Calculated properties

MgAg₂Cu (I4/mmm, #139)
functional: PBEsol
electronic density of states near the Fermi level (within about 0.2 eV): 0.294 states/eV per atom
Fermi velocity averaged over the Fermi surface: 12.03 10⁵ m/s
Hill-averaged shear modulus G_H: 32.99 GPa
Hill Young's modulus E_H: 89.24 GPa
C11: 124.8 GPa
C12: 90.19 GPa

Li₃Au₄Zn (P4/mmm, #123)
functional: LDA
electronic density of states near the Fermi level (within about 0.2 eV): 0.267 states/eV per atom

PtAgCu (I4mm)
functional: HSE06
electronic density of states near the Fermi level (within about 0.2 eV): 0.269 states/eV per atom

VTaC (P2₁/m, #11)
functional: PBEsol
electronic density of states near the Fermi level (within about 0.2 eV): 0.416 states/eV per atom
Hill-averaged shear modulus G_H: 122.5 GPa
Hill Young's modulus E_H: 314.4 GPa
Drude plasma energy ħω_p averaged over directions: 2.735 eV
⟨ρλ⟩ (orientational average): 23.52 10⁻¹⁶ Ω m²
Poisson's ratio ν_H in the Hill approximation: 0.283

CrTiSiC3 (P3m1)
functional: PBEsol
electronic density of states near the Fermi level (within about 0.2 eV): 0.417 states/eV per atom
spin polarisation in the vicinity of the Fermi level: 13.09 %
Hill-averaged shear modulus G_H: 36.03 GPa
Hill Young's modulus E_H: 101.7 GPa
C11: 314.3 GPa
C12: 136.6 GPa

ZrZn5 (Cmmm)
functional: LDA
electronic density of states near the Fermi level (within about 0.2 eV): 0.358 states/eV per atom

MoPt2-type CrNi2 (Immm)
functional: HISS
electronic density of states near the Fermi level (within about 0.2 eV): 0.472 states/eV per atom
Fermi velocity averaged over the Fermi surface: 5.543 10⁵ m/s

Ni₂AuCd (P4/mmm, #123)
functional: LDA
electronic density of states near the Fermi level (within about 0.2 eV): 0.723 states/eV per atom
Fermi velocity averaged over the Fermi surface: 3.526 10⁵ m/s

NbAu (P21/m)
functional: optB88-vdW
electronic density of states near the Fermi level (within about 0.2 eV): 0.817 states/eV per atom
Fermi velocity averaged over the Fermi surface: 5.062 10⁵ m/s

Hf₃SSeTe₄ (P3m1, #156)
functional: HSE06
electronic density of states near the Fermi level (within about 0.2 eV): 0.104 states/eV per atom

Mn3Si (Fm-3m), -3.6% uniaxial strain along [001]
functional: HSE06
electronic density of states near the Fermi level (within about 0.2 eV): 0.312 states/eV per atom
spin polarisation in the vicinity of the Fermi level: -99.99 %
highest spin magnetic moment among all atomic sites: 1.298 μ_B
observed: unstrained Mn3Si (Heusler type, Fm-3m): ordered moment 0.2 μB (for Mn, Mn II site, approximate)

HfGe2 (Cmcm), -1.5% biaxial strain in the (010) plane
functional: PBEsol
electronic density of states near the Fermi level (within about 0.2 eV): 0.273 states/eV per atom
E_strained − E_unstrained: 5.875 meV/atom
average in-plane normal stress (+ tensile, − compressive): -3.812 GPa

Ta3Au (P4/mmm)
functional: optB88-vdW
electronic density of states near the Fermi level (within about 0.2 eV): 0.921 states/eV per atom
Fermi velocity averaged over the Fermi surface: 3.839 10⁵ m/s

Ta₂Cr₃Mn (R3̄m, #166), on the lattice of Ta2V3Mn
functional: r2SCAN
electronic density of states near the Fermi level (within about 0.2 eV): 1.462 states/eV per atom

dihafnium silicide (I4/mcm, #140), +2% uniaxial strain along [110]
functional: HSE06
electronic density of states near the Fermi level (within about 0.2 eV): 0.334 states/eV per atom
E_strained − E_unstrained: 5.469 meV/atom
uniaxial stress (+ tensile, − compressive): 4.644 GPa

zirconium monogermanide (Cmcm, #63)
functional: PBEsol
electronic density of states near the Fermi level (within about 0.2 eV): 0.328 states/eV per atom

NbW (Cmmm, #65), at 7.5 GPa
functional: PBEsol
electronic density of states near the Fermi level (within about 0.2 eV): 0.564 states/eV per atom
Fermi velocity averaged over the Fermi surface: 8.181 10⁵ m/s
Drude plasma energy ħω_p averaged over directions: 8.436 eV
⟨ρλ⟩ (orientational average): 6.521 10⁻¹⁶ Ω m²

PdCuIn₄ (I422, #97)
functional: PBEsol
remark: doubtful
electronic density of states near the Fermi level (within about 0.2 eV): 0.385 states/eV per atom

MgHg₂O₃ (P3̄m1, #164)
functional: PBEsol
electronic density of states near the Fermi level (within about 0.2 eV): 0.228 states/eV per atom

HfMoS3Te (P3m1), +1.6% biaxial strain in the (0001) plane, other dimensions held
functional: rVV10
electronic density of states near the Fermi level (within about 0.2 eV): 0.374 states/eV per atom
E_strained − E_unstrained: 6.797 meV/atom
average in-plane normal stress (+ tensile, − compressive): 2.955 GPa

HfTiPt₂W₂ (Imm2, #44), on the lattice of HfTiNi2W2
functional: r2SCAN
electronic density of states near the Fermi level (within about 0.2 eV): 0.824 states/eV per atom

Al₄RhNi (I4/mmm, #139), on the lattice of Mg4RhNi
functional: optB86b-vdW
electronic density of states near the Fermi level (within about 0.2 eV): 0.475 states/eV per atom

Ti₃Te (Pm3̄m, #221)
functional: optB88-vdW
electronic density of states near the Fermi level (within about 0.2 eV): 1.433 states/eV per atom

HfPtPdCu (I4̄m2, #119), +2.4% biaxial strain in the (001) plane
functional: r2SCAN
electronic density of states near the Fermi level (within about 0.2 eV): 0.371 states/eV per atom
Fermi velocity averaged over the Fermi surface: 5.610 10⁵ m/s
average in-plane normal stress (+ tensile, − compressive): 4.740 GPa